Q: What does EAM (force field) give for the (001) surface plane of tetragonal TaMo3 intermetallic (No. 129) (12.7-Å-thick slab)?
A: The surface energy is 2.32 J/m².

Task: estimate the MACE-MPA-0+D3(BJ) (machine-learned potential) result for the In_Ga defect in monoclinic silver zinc gallium selenide (AgZn2GaSe4) (No. 6) (1 in every 4 substituted).
Answer: substitution energy 0.08 eV

Q: What does HSE06 give for the neutral H_i defect in orthorhombic cesium zirconium oxide (Cs2ZrO3) (No. 63) (36-site supercell, all Δμ = 0 relative to the elemental phases) (remark: doubtful: it includes the strain energy of another functional's geometry)?
A: The defect formation energy is 2.48 eV.

Q: What does HSE06 give for the (11-20) surface of ScTe (P63/mmc) (8.1 Å film)?
A: The density of states within about 0.4 eV of the Fermi level is 0.659 states/eV per atom.